DFT results

Q: What does DFT (r2SCAN) give for O vacancy decorated with 2 H atoms near the (001) interface of monoclinic HfO₂ on amorphous SiO₂ (z = 5.9 Å into m-HfO₂, with z = 0 at interface 1) (remark: one site in one model; one charge is only metastable; its depth differs with its charge; the same calculation in HSE06 missed its lab check)?
A: The transition level above valence band of monoclinic HfO2 (-2/-3) is 4.79 eV.